At the DD-PBE0 on HSE06 geometries level, a silicon–oxygen defect pair (Si_{C}–O_{i}) in 4H-SiC [P63mc, no. 186] (4H polytype, charge -1, spin 1/2, on the hexagonal site of C, about Cs symmetry, nucleus: Si with 1 O at 1.82 Å and 4 Si at 2.15 to 2.24 Å, part of the defect and with the most spin) (remark: this charge is never the stable one; the isotropic part lacks core polarization) shows an isotropic hyperfine constant a(²⁹Si) of -75.3 MHz and a ²⁹Si anisotropic hyperfine parameter b (with A∥ = a + 2b) of -17.6 MHz.
At the PBEsol on HSE06 geometries level, a germanium–tellurium defect pair (Ge_{Si}–Te_{Si}) in diamond cubic Si [Fd-3m, no. 227] (charge +1, spin 1/2, about C3v symmetry, nucleus: Si with 4 Si at 2.35 to 2.36 Å, 5.73 Å from the atom with the most spin, mean of 3 alike) (remark: probably depends on the cell's size; sensitive to the k-mesh; the isotropic part lacks core polarization) shows an isotropic hyperfine constant a(²⁹Si) of -18.2 MHz and a ²⁹Si anisotropic hyperfine parameter b (with A∥ = a + 2b) of -0.24 MHz.